DFT results

| Crystal | Space group | Case | Theory | Remark | Result |
|---|---|---|---|---|---|
| Ca3O8Ta2 | I41/a | temperature: 600 K | r²SCAN | - | median heat-carrier MFP 8.3 nm; median heat-carrier speed 3.0 km/s; median relaxation time τ of the heat carriers 2.4 ps |
| zero-dimensional perovskite Cs4PbBr6 | R-3c | - | r²SCAN+rVV10 and r²SCAN | - | electron Fröhlich coupling constant 6.14; mean longitudinal optical phonon energy 15 meV |
| Ge5Ru3Y2 | Ibam | - | r²SCAN + SOC | The undoped crystal's own electrons and holes change the coefficient by 10 μV/K or more up to 10²⁰ per cm³ at 300 K, up to 10²¹ at 600 K and up to 10²¹ at 900 K, and the second set's often at heavier doping and lower temperature too. Those values hang on the overlap, and on giving electrons and holes the same relaxation time. HSE06 gives these bands no gap | relaxation-time-normalized electrical conductivity of the undoped crystal at 300 K 38 ×10¹⁸ per Ω m s; relaxation-time-normalized electrical conductivity of the undoped crystal at 600 K 47 ×10¹⁸ per Ω m s; relaxation-time-normalized electrical conductivity of the undoped crystal at 900 K 52 ×10¹⁸ per Ω m s |
| Ba3KNbO6 | R-3c | temperature: 600 K | r²SCAN | - | frequency ω at which the normalized cumulative κ_L reaches 50% 44 1/cm; frequency ω at which the normalized cumulative κ_L reaches 90% 188 1/cm |
| HNaO7P2Zn | P-1 | - | r²SCAN | - | ion-clamped dielectric constant 2.66; ε_ion 5.31; real part of the refractive index 1.63; Δn 0.060; sub-bandgap reflectance 0.057; electronic polarizability volume 11.0 Å³ per formula unit |
| M'-O4TaTb | - | - | r²SCAN | - | average vibrational frequency of the terbium atoms 142 1/cm; average vibrational frequency of the tantalum atoms 187 1/cm; average vibrational frequency of the oxygen atoms 460 1/cm |
| Ca2TaWO6 | R3 | at 300 K | r²SCAN+U | - | κ_L,a 3.5 W/m·K; lattice thermal conductivity along [010] 3.5 W/m·K; κ_lat (c axis) 2.9 W/m·K |
| CuO4PtZn | Imma | temperature: 300 K | r²SCAN | - | lattice contribution to the thermal conductivity along a within one grain of size 100 nm 10 W/m·K; κ_L along b in a single 100 nm grain 19 W/m·K; lattice contribution to the thermal conductivity along c within one grain of size 100 nm 7.7 W/m·K |
| orthorhombic CdP2 | - | - | r²SCAN | - | elastic constant C11 107 GPa; elastic constant C12 47.6 GPa; elastic constant C13 44.4 GPa; elastic constant C22 91.5 GPa; elastic constant C23 45.2 GPa; elastic constant C33 88.8 GPa |
| In2Mg2SSe4 | P-3m1 | temperature: 300 K | r²SCAN+rVV10 | - | median heat-carrier MFP 25 nm; median heat-carrier speed 1.8 km/s; median relaxation time τ of the heat carriers 14 ps |
| Ca2P2Se6 | P21/c | - | r²SCAN | - | Se rms displacement from equilibrium along a, ⟨u_a²⟩^(1/2), at 298 K 0.118 Å; r.m.s. amplitude of vibration of selenium parallel to the b axis at 298 K 0.118 Å; rms displacement of Se along c at 298 K 0.120 Å |
| Mo2Se4Te2W | P3m1 | - | r²SCAN+rVV10 and r²SCAN | - | mean optical dielectric constant 13.10 |
| Cu2HgSiS4 | I-42m | - | r²SCAN | - | upper limit of the phonon spectrum 526 1/cm; highest LO phonon frequency at Γ 521 1/cm; average phonon frequency 218 1/cm; Debye temperature Θ_D based on the mean phonon frequency ⟨ω⟩ 419 K; largest gap in the phonon spectrum 89 1/cm; vibrational energy at 0 K 40.6 meV per atom |
| AgCuLa2O2S2 | P-4m2 | - | r²SCAN | has imaginary modes | ion-clamped dielectric constant 6.39; real part of the refractive index 2.53; Δn 0.127; sub-bandgap reflectance 0.187; electronic polarizability volume 22.0 Å³ per formula unit; ω_LO,max 549 1/cm |
| BaSb | P-6m2 | - | r²SCAN and r²SCAN+rVV10 | signs depend on the cell's orientation | linear electrooptic coefficient r22 (ionic term) 0.13 pm/V |
| B2Ba2ClHoO6 | P21/m | - | r²SCAN | - | B rms displacement from equilibrium along a, ⟨u_a²⟩^(1/2), at 298 K 0.078 Å; r.m.s. amplitude of vibration of boron parallel to the b axis at 298 K 0.082 Å; rms displacement of B along c at 298 K 0.087 Å; O rms displacement from equilibrium along a, ⟨u_a²⟩^(1/2), at 298 K 0.095 Å; r.m.s. amplitude of vibration of oxygen parallel to the b axis at 298 K 0.095 Å; rms displacement of O along c at 298 K 0.114 Å |